Simulation summary

amorphous oxide with a metal composition of In:Ga:Zn = 1:1:2, nearest metal to an H on metal at interstitial H (charge -1) by r2SCAN ΔSCF (remark: not checked against measurements; a learned potential made the glass; some sites include a lasting rearrangement of the glass; most sites probably have a lower form) → Ga 2p ΔBE spread (1σ over the 5 selected sites that are Ga) 0.22 eV, Zn 2p ΔBE spread (1σ over the 14 selected sites that are Zn) 0.27 eV